Computed values

crystal & case & theory & remark & result \\
\hline
free-standing ZrO$_{2}$ slab (parent phase: polar orthorhombic Pca21, orientation: (001), cation layers: 8) & 2 adsorbed H$_{2}$O per face in a 27 Å² cell, negative face given 1 H⁺ taken from the positive face, polar direction c & r2SCAN+rVV10 & not checked against measurements & CN_eff (cation layer 1 from the polarization's positive face) 6.7; CN_eff (cation layer 2 from the polarization's positive face) 6.8; CN_eff (cation layer 3 from the polarization's positive face) 6.8; CN_eff (cation layer 4 from the polarization's positive face) 6.8; CN_eff (cation layer 5 from the polarization's positive face) 6.8; CN_eff (cation layer 6 from the polarization's positive face) 6.8 \\
a free-standing (111) film of 5 cation layers cut from non-polar orthorhombic (Pbcn) HfO2 & indexed on a 4.9 × 5.7 × 5.2 Å cell, at -1.5% biaxial strain, bare & r2SCAN+rVV10 & not checked against measurements; the film left that phase as it relaxed, and what it became depends on the search & layer-resolved ECoN averaged over both slab faces, cation layer 1 from the surface 5.5; layer-resolved ECoN averaged over both slab faces, cation layer 2 from the surface 6.6; layer-resolved ECoN averaged over both slab faces, cation layer 3 from the surface 6.7 \\
free-standing Hf$_{0.5}$Zr$_{0.5}$O$_{2}$ slab (parent phase: polar orthorhombic Pca21, orientation: (101), cation layers: 8) & polar axis c, Hf and Zr in alternate planes, with 1 × (O replaced by N on the positive face and H⁺ added on the negative face) per 37 Å² cell & r2SCAN+rVV10 & not checked against measurements & CN_eff (cation layer 1 from the polarization's positive face) 4.5; CN_eff (cation layer 2 from the polarization's positive face) 6.0; CN_eff (cation layer 3 from the polarization's positive face) 6.8; CN_eff (cation layer 4 from the polarization's positive face) 6.7; CN_eff (cation layer 5 from the polarization's positive face) 6.8; CN_eff (cation layer 6 from the polarization's positive face) 6.8 \\